DFT results

antifluorite Be2Si
functional: DFT-LDA
density of states within about 0.2 eV of the Fermi level: 0.145 states/eV per atom